DFT results

Within r²SCAN on HSE06 geometries, the (Zr_Al + Ca_Al) complex in aluminum nitride (charge -1, spin 1/2, about Cs symmetry, nucleus: Zr with 5 N at 2.07 to 2.73 Å, part of the defect and with the most spin) (remark: hardly checked against measurements for such a metal; the orbital term is left out, and may be large; the isotropic part lacks core polarization; in a test radical the isotropic part was over 25% off the all-electron value) is found to have a ⁹¹Zr dipolar hyperfine term T (A∥ = a_iso + 2T) of -9.86 MHz.
Within DD-PBE0 on HSE06 geometries, the (Ta_Zr + Sr_Zr) complex in monoclinic zirconia (charge 0, spin 1/2, about C1 symmetry, nucleus: Zr with 7 O at 2.03 to 2.47 Å, 2.04 Å from the atom with the most spin) (remark: this charge is never the stable one; the isotropic part lacks core polarization) is found to have a ⁹¹Zr dipolar hyperfine term T (A∥ = a_iso + 2T) of 0.75 MHz.